{"compound": "bare Ru(0001) versus amorphous SiO2 with 4.1 OH per nm²", "system": "initial uptake of (ethylcyclopentadienyl)(pyrrolyl)ruthenium after the inhibitor bis(dimethylamino)dimethylsilane (100 Pa; a full layer wherever it stays), precursor at 10 Pa", "method": "transition-state theory on r2SCAN+rVV10 (no better than guessing on published processes)", "remark": "this method missed its lab check on sticking probabilities; first steps on ideal surfaces, not a film's selectivity; one patch of a glass that a learned potential made; the slab has a lower form; this approach missed its lab check on selectivity; uptake on Ru(0001) may be too high; uptake on SiO2 is rough", "log10 of the uptake rate on Ru(0001) over that on SiO2 (150 °C)": 5.3, "log10 of the uptake rate on Ru(0001) over that on SiO2 (250 °C)": 3.3, "log10 of the uptake rate on Ru(0001) over that on SiO2 (350 °C)": 2.0}